{"compound": "monoclinic NaLi2Ca6N3Te3", "space_group": "C2/m, No. 12", "method": "DFT (PBEsol)", "remark": "doubtful: it relaxed to a cell whose proportions differ from the given one's by over 8%", "ΔEf [eV per atom]": -1.1}